Simulation summary

At the SevenNet-0 (machine-learned potential) level, orthorhombic ordered Zr0.75Ti0.25O2 (space group Pmm2) shows a volume of 11.4 Å³ per atom.

According to PET-OMAD-S+D3(BJ) (machine-learned potential), tetragonal ordered ZnSe0.4Te0.6 (space group I-4m2) has a volume of 24.8 Å³ per atom.

At the PBE+D3(BJ) level, monoclinic SnSSe (space group Cm) (ordered Cm structure with 50% unlike-atom pairs) shows a volume of 24.1 Å³ per atom.

At the PET-OMAD-S (machine-learned potential) level, cubic GePb7 (space group P-43m) shows a volume of 38.8 Å³ per atom.